Calculations on Nb2Hf2TiTaSi4 (P2/m) with DFT-r2SCAN yield a formation energy from the elements of -0.81 eV atom⁻¹.